Calculated properties

Crystal	Space group	Functional	Remark	Result
Ti₅Pb₅O₁₄	P1, no. 1	r2SCAN with HSE06 band edges	Its two limits cross in one growth, so at every Fermi level some native defect's formation energy is below zero, and by these energies the crystal would disorder or decompose in that growth	p-type Fermi-level pinning energy relative to the valence band maximum 1.89 eV; n-type doping limit below the CBM 2.86 eV
In₂AuAgO₄	P6̄m2, no. 187	r2SCAN with HSE06 band edges	only lower bounds	p-type Fermi-level pinning energy relative to the valence band maximum -2.84 eV; n-type doping limit below the CBM -0.43 eV
ordered ZrSe₀.₅S₁.₅	C2/m, no. 12	r2SCAN+rVV10 with HSE06 band edges	-	p-type Fermi-level pinning energy relative to the valence band maximum 0.68 eV; n-type doping limit below the CBM -0.79 eV
MgSb2O4	P42/mbc	r2SCAN with HSE06 band edges	-	p-type Fermi-level pinning energy relative to the valence band maximum 1.02 eV; n-type doping limit below the CBM 0.10 eV
monoclinic perovskite bismuth scandate	-	r2SCAN with HSE06 band edges	-	p-type Fermi-level pinning energy relative to the valence band maximum 1.25 eV
ZnY₂Se₄	Fd3̄m, no. 227	r2SCAN+rVV10 with HSE06 band edges	-	p-type Fermi-level pinning energy relative to the valence band maximum 0.24 eV; n-type doping limit below the CBM -1.00 eV
cubic iron diselenide	-	r2SCAN with HSE06 band edges	-	p-type Fermi-level pinning energy relative to the valence band maximum 0.89 eV; n-type doping limit below the CBM -0.34 eV
ordered ZnSe₀.₂₅S₀.₇₅	P4̄3m, no. 215	r2SCAN with HSE06 band edges	-	p-type Fermi-level pinning energy relative to the valence band maximum -0.29 eV; n-type doping limit below the CBM 0.02 eV
Al₂GaSb₃	Cc, no. 9	r2SCAN+rVV10 with HSE06 band edges	-	p-type Fermi-level pinning energy relative to the valence band maximum -0.64 eV; n-type doping limit below the CBM 0.15 eV
ordered Hg₀.₅Cd₀.₅Te	P4̄m2, no. 115	r2SCAN+rVV10 with HSE06 band edges	-	p-type Fermi-level pinning energy relative to the valence band maximum -0.20 eV; n-type doping limit below the CBM -0.31 eV
monoclinic dysprosium oxide	-	r2SCAN with HSE06 band edges	only lower bounds	p-type Fermi-level pinning energy relative to the valence band maximum 0.99 eV; n-type doping limit below the CBM -0.31 eV
ordered In₀.₅Al₀.₅P	I4̄2d, no. 122	r2SCAN with HSE06 band edges	-	p-type Fermi-level pinning energy relative to the valence band maximum -0.12 eV; n-type doping limit below the CBM -0.38 eV